Calculations on AlPS4 (P-42c, tetragonal) with DFT-LDA yield an energy of formation of -0.67 eV/atom.
Calculations on TiNbAl6 (Cmmm, orthorhombic) with PET-MAD-S 1.6 (machine-learned potential) yield a shear modulus (Hill average) of 94.14 GPa, a Young's modulus (Hill average) of 219.9 GPa, a Poisson's ratio (Hill average) of 0.168, a longitudinal speed of sound in a polycrystal of 7.670 km/s, a transverse speed of sound in a polycrystal of 4.845 km/s and an elastic Debye temperature of 634.3 K.